With r2SCAN+rVV10 on rescaled rev-vdW-DF2 geometries, we obtain for Ni in place of one Si atom 1.5 Å below the Si-terminated IrSi(011) surface (axes b < a < c) (remark: the same calculation in rev-vdW-DF2 missed its lab check on pure metals) a substitution energy (Ni taken from ferromagnetic solid Ni, Si returned to solid Si) of 2.58 eV and a segregation energy (from the like site 4.5 Å deep, negative if this site is favored) of -0.35 eV.
With scalar-relativistic Hartree-Fock, we obtain for an isolated system of one neutral carbon atom and one neutral yttrium atom (lowest electronic state found, head-on collision, by centre-of-mass energy) (remark: not checked against measurements) a distance of closest approach (at 3 eV) of 1.480 Å, a distance of closest approach (at 10 eV) of 1.271 Å, a distance of closest approach (at 30 eV) of 1.058 Å, a distance of closest approach (at 100 eV) of 0.823 Å, a distance of closest approach (at 300 eV) of 0.605 Å and a distance of closest approach (at 1000 eV) of 0.396 Å.
With r2SCAN+rVV10, we obtain for the band of the O-H stretch of weakly hydrogen-bonded OH bonded to Si (one mode per cell) at the reacting site after the step O-H* + SiH2I2 → O-SiH2I* + HI on amorphous SiO2 surface model (OH coverage = 4.1 nm⁻²) (1.5 nm² cell) (remark: one small patch, and a learned potential made the glass; the product may have lower forms) a mean length of the stretching bonds of 0.969 Å, a Cartesian force constant between the bond's two atoms (along the bond) of 45.5 eV/Å² and a hydrogen-bond length from H to I of 2.71 Å.
Calculations on 6.25 cat.% Y + 3.12 cat.% Ge co-doped tetragonal Hf0.5Zr0.5O2 (P42/nmc) with compensating O vacancies on 1.56% of O sites (stress-free, one quasi-random Zr15Hf14Y2GeO63 cell) with GGA-PBEsol (remark: not checked against measurements) yield a mean optical permittivity of 5.28.